Task: estimate the PET-MAD-S 1.6 (machine-learned potential) result for Ba2IrO4 (space group I4/mmm) (biaxially strained by +1% in the (110) plane).
Answer: volume 15.5 Å^3/atom